compound & space group & case & functional & remark & result \\
\hline
ordered Hf0.5Zr0.5O2 & Pc & Sc–Sr complex (Sc_Hf–Sr_Hf), polar orthorhombic phase, Hf and Zr in alternate (001) planes, charge -1, atom: O with 1 O at 1.49 Å, 1 Sc at 2.12 Å, 1 Zr at 2.16 Å and 1 Sr at 2.53 Å, 2.1 Å from the defect & r2SCAN meta-GGA & - & ground-state Bader charge of O -0.73 e; Bader charge difference Δq of O (defective minus pristine crystal) 0.59 e \\
SiBCN glass (H atomic fraction 8%, model stoichiometry Si28B24N54C8H10) & - & reaction B-N + CH3OH → B-OCH3 + H-N of one molecule with one B-N bond, attack on the B of one BN3 unit, at a 1.47 Å bond selected for a low-lying product, leaving N shared by 3 B at 96° and 118° to that bond & r2SCAN on r2SCAN+rVV10 geometries & the same calculation in r2SCAN+rVV10 missed its lab check on reaction energies; the glass is a bond-switching model; this glass's gap and easiest reactions may be those of defects; the molecule splits at another bond first; the attacked bond doesn't fully break & overall reaction energy from the free gas molecule and guest-free glass to the product (negative if downhill) -2.12 eV \\
gallium arsenide (GaAs) & F-43m & Cu in an interstitial site at the Ga core of the perfect 60° dislocation, Burgers vector 1/2⟨110⟩, line along ⟨110⟩, glide plane (111), core structure: glide set, with a 5/7 ring and a single period, one defect per 16.0 Å of line & r2SCAN meta-GGA & not checked against measurements; includes the potential of a charged line, which depends on the cell & +1/0 charge-state transition energy at the dislocation core, referenced to the bulk valence band edge 0.31 eV; 0/-1 charge-state transition energy at the dislocation core, referenced to the bulk valence band edge 0.39 eV \\
single Pt atom adsorbed on Mo(100) & - & - & transition-state theory on RPBE with PBEsol's prefactor & the same calculation in r2SCAN+rVV10 missed its lab check on barriers; probably depends on the cell's size; the prefactor is assumed, and may be tenfold off & surface exchange rate per path for the adatom at 25 °C 0.00016 s⁻¹; surface exchange rate per path for the adatom at 100 °C 0.28 s⁻¹; surface exchange rate per path for the adatom at 250 °C 1400 s⁻¹; surface exchange rate per path for the adatom at 400 °C 160000 s⁻¹ \\
non-crystalline In–Ga–Zn oxide with [In]:[Ga]:[Zn] = 1:1:4 & - & Ga atom (bonded to 4 O and 1 H; to 5 O without the defect; 1.88 Å from the defect) at an O vacancy holding one H (charge +1; as H on metal; the missing O was bonded to 2 Ga and 2 Zn; nearest metals Ga at 1.8 Å, Ga at 1.9 Å, Zn at 2.5 Å, Zn at 2.7 Å and Zn at 3.3 Å) & r2SCAN meta-GGA & not checked against measurements; a learned potential made the glass; includes a lasting rearrangement of the glass; without the cell's charged background, about 0.2 eV higher per unit of positive charge; with the core hole its sign may differ & Ga 1s binding energy shift in the initial-state approximation, relative to the Ga mean in the pristine film 0.74 eV; Ga 1s BE shift (initial state only, same atom, defective minus pristine) 0.48 eV \\
sodium chloride (NaCl) & Fm-3m & [110] tensile deformation with full transverse and shear relaxation & HSE06 on r2SCAN geometries & the same calculation in r2SCAN missed its lab check; in r2SCAN an instability sets in before the peak & theoretical tensile strength (estimated at the strain of the r2SCAN stress peak) 4.93 GPa \\
InGaZnO4 & P2/m & vacancy of O next to a vacancy of O, Ga and Zn ordered in rows, charge +1, spin 1/2, on the O site with 3 In and 1 Zn at a mean 2.12 Å and the O site with 3 In and 1 Zn at a mean 2.12 Å, about C2h symmetry, nucleus: Zn with 4 O at 1.93 to 2.17 Å, 3.75 Å from the atom with the most spin, mean of 2 alike & r2SCAN on HSE06 geometries & this charge is never the stable one & CQ(⁶⁷Zn) 30.9 MHz; N↑ − N↓ in the atom's Voronoi cell 0.070 electrons \\
α-Al2O3 & R-3c & Y on Al's site next to Zn on Al's site, charge +2, spin 3/2, about C1 symmetry, nucleus: O with 4 Al at 1.88 to 2.04 Å, 2.45 Å from the atom with the most spin & r2SCAN on HSE06 geometries & the ground state is unsure & quadrupolar coupling constant χ of oxygen-17 -1.22 MHz; N↑ − N↓ in the atom's Voronoi cell 0.160 electrons \\